Computed values

PBEsol on rescaled r²SCAN geometries gives a suspended (100)-oriented film, 3.9 nm in thickness, of intermetallic PtAl [P2₁3] (32 atomic planes, Al/Pt-terminated top and bottom, each cut 0.92 Å above the next Al/Pt plane, 300 K, J ∥ lower-σ in-plane <100> axis) (remark: not checked against measurements) a ballistic Landauer conductance per unit width at μ − EF = -0.2 eV of 15.1 G₀/nm, a ballistic Landauer conductance per unit width at μ − EF = -0.1 eV of 10.3 G₀/nm, a ballistic Landauer conductance per unit width at μ − EF = +0.1 eV of 8.19 G₀/nm and a ballistic Landauer conductance per unit width at μ − EF = +0.2 eV of 8.46 G₀/nm.
PBEsol on rescaled r²SCAN geometries predicts that a suspended (111)-oriented film, 2.92 nm in thickness, of TaN (tantalum nitride) [Fm-3m] (thickness 23 atomic layers, two Ta-terminated surfaces, T = 300 K, I ∥ [1-21]) (remark: not checked against measurements) has a Sharvin conductance per unit width of 35.0 G₀/nm, an area-normalized ballistic conductance of 0.932 ×10¹⁵ S/m², a conductance per unit cross section relative to bulk in the ballistic limit of 0.556 and a σ/σ_bulk (same constant τ) of 0.387.
RPBE on rescaled r²SCAN geometries gives a suspended (101)-oriented film, 0.33 nm in thickness, of Pt₂Si (platinum silicide) [I4/mmm] (slab of 3 atomic planes cleaved to leave Pt 0.82 Å above the underlying Si plane on each face, conduction along [010] at 300 K) (remark: not checked against measurements) a Sharvin conductance per unit width of 3.94 G₀/nm, an area-normalized ballistic conductance of 0.918 ×10¹⁵ S/m², a conductance per unit cross section relative to bulk in the ballistic limit of 1.88 and a σ/σ_bulk (same constant τ) of 1.45.
PBEsol + non-self-consistent spin-orbit coupling on rescaled r²SCAN geometries predicts that a suspended (001)-oriented film, 0.59 nm in thickness, of TaAs (tantalum arsenide) [I4₁md] (asymmetric slab of 4 atomic layers, ordered F adlayer (8.4 atoms/nm²) on the Ta-terminated top surface, 300 K, transport along the lower-conductivity in-plane <100> direction) (remark: not checked against measurements) has a Sharvin conductance per unit width of 3.91 G₀/nm, an area-normalized ballistic conductance of 0.520 ×10¹⁵ S/m², a conductance per unit cross section relative to bulk in the ballistic limit of 15.8 and a σ/σ_bulk (same constant τ) of 13.2.
RPBE on rescaled r²SCAN geometries gives a suspended (100)-oriented film, 1.68 nm in thickness, of PdSi (palladium silicide) [Pnma] (slab of 24 atomic planes cleaved to leave Si 0.97 Å above the underlying Pd plane on each face, conduction along [010] at 300 K) (remark: not checked against measurements) a ballistic Landauer conductance per unit width at μ − EF = -0.2 eV of 9.05 G₀/nm, a ballistic Landauer conductance per unit width at μ − EF = -0.1 eV of 8.71 G₀/nm, a ballistic Landauer conductance per unit width at μ − EF = +0.1 eV of 8.25 G₀/nm and a ballistic Landauer conductance per unit width at μ − EF = +0.2 eV of 8.36 G₀/nm.
r2SCAN meta-GGA predicts that a suspended (111)-oriented film, 0.76 nm in thickness, of OsSi (osmium silicide) [Pm-3m] (thickness 9 atomic layers, two Si-terminated surfaces, T = 300 K, I ∥ [10-1]) (remark: not checked against measurements) has a Sharvin conductance per unit width of 5.91 G₀/nm, an area-normalized ballistic conductance of 0.600 ×10¹⁵ S/m², a conductance per unit cross section relative to bulk in the ballistic limit of 1.31 and a σ/σ_bulk (same constant τ) of 0.767.
r2SCAN meta-GGA gives a free-standing 2.98 nm thick (001) film of TiSi2 [Fddd] (with a the shortest axis and c the longest, 14 atomic layers, with 5.1 N atoms/nm² adsorbed in an ordered layer on the top face, 300 K, current along [100]) (remark: not checked against measurements; magnetic here, unlike the bulk, perhaps spuriously; functionals differ widely on its moments) a Sharvin conductance per unit width of 20.2 G₀/nm, an area-normalized ballistic conductance of 0.524 ×10¹⁵ S/m², a conductance per unit cross section relative to bulk in the ballistic limit of 0.782, a σ/σ_bulk (same constant τ) of 0.605, a majority-spin fraction of the ballistic conductance of 52 % and a G_bal/G_bal,clean along the same crystal direction of 0.961.
RPBE on rescaled r²SCAN geometries predicts that a free-standing 0.63 nm thick (01-12) film of Pt2Al3 [P-3m1] (9 atomic layers, 300 K, current along [2-1-10]) (remark: not checked against measurements) has a ballistic Landauer conductance per unit width at μ − EF = -0.2 eV of 4.67 G₀/nm, a ballistic Landauer conductance per unit width at μ − EF = -0.1 eV of 4.74 G₀/nm, a ballistic Landauer conductance per unit width at μ − EF = +0.1 eV of 3.98 G₀/nm and a ballistic Landauer conductance per unit width at μ − EF = +0.2 eV of 3.63 G₀/nm.
PBEsol + non-self-consistent spin-orbit coupling on rescaled r²SCAN geometries gives a suspended (111)-oriented film, 0.43 nm in thickness, of intermetallic OsAl [Pm-3m] (thickness 5 atomic layers, two Al-terminated surfaces, T = 300 K, I ∥ [10-1]) (remark: not checked against measurements; functionals differ widely on its moments) a ballistic Landauer conductance per unit width at μ − EF = -0.2 eV of 6.01 G₀/nm, a ballistic Landauer conductance per unit width at μ − EF = -0.1 eV of 5.76 G₀/nm, a ballistic Landauer conductance per unit width at μ − EF = +0.1 eV of 5.35 G₀/nm and a ballistic Landauer conductance per unit width at μ − EF = +0.2 eV of 4.50 G₀/nm.
r2SCAN meta-GGA predicts that a suspended (10-10)-oriented film, 0.84 nm in thickness, of MoP (molybdenum phosphide) [P-6m2] (6 atomic planes, asymmetric terminations, P-terminated upper surface with an ordered array of 9.7 O adatoms per nm², 300 K, current parallel to [0001]) (remark: not checked against measurements) has a ballistic Landauer conductance per unit width at μ − EF = -0.2 eV of 8.03 G₀/nm, a ballistic Landauer conductance per unit width at μ − EF = -0.1 eV of 5.76 G₀/nm, a ballistic Landauer conductance per unit width at μ − EF = +0.1 eV of 3.83 G₀/nm and a ballistic Landauer conductance per unit width at μ − EF = +0.2 eV of 4.07 G₀/nm.
r2SCAN meta-GGA predicts that a suspended (101)-oriented film, 0.39 nm in thickness, of Ta₂Si (tantalum silicide) [I4/mcm] (slab of 6 atomic planes cleaved to leave Ta 0.34 Å above the underlying Si plane on each face, conduction along [010] at 300 K) (remark: not checked against measurements) has a Sharvin conductance per unit width of 3.32 G₀/nm, an area-normalized ballistic conductance of 0.658 ×10¹⁵ S/m², a conductance per unit cross section relative to bulk in the ballistic limit of 1.60 and a σ/σ_bulk (same constant τ) of 1.62.
PBEsol on rescaled r²SCAN geometries gives a suspended (11-20)-oriented film, 0.41 nm in thickness, of intermetallic Cu₂Al₃ [P-3m1] (2-atomic-layer film with current flowing along [1-100] at 300 K) (remark: not checked against measurements) a Sharvin conductance per unit width of 4.18 G₀/nm, an area-normalized ballistic conductance of 0.791 ×10¹⁵ S/m², a conductance per unit cross section relative to bulk in the ballistic limit of 1.34 and a σ/σ_bulk (same constant τ) of 1.12.
PBEsol on rescaled r²SCAN geometries gives a free-standing 1.24 nm thick (111) film of NiSi2 [Fm-3m] (12 atomic layers, both faces Si-terminated and cut 0.78 Å above the next Ni layer, with 8 N atoms/nm² adsorbed in an ordered layer on the top face, 300 K, current along [10-1]) (remark: not checked against measurements) a Sharvin conductance per unit width of 5.82 G₀/nm, an area-normalized ballistic conductance of 0.362 ×10¹⁵ S/m², a conductance per unit cross section relative to bulk in the ballistic limit of 0.620, a σ/σ_bulk (same constant τ) of 0.409 and a G_bal/G_bal,clean along the same crystal direction of 0.668.